Calculated properties

Within RPBE at r2SCAN's lattice, interstitial aluminum in aluminum nitride (Cs-symmetric defect, net charge +1) is found to have a bond length Al-N (the shortest at the defect, 72-site cell) of 1.842 Å.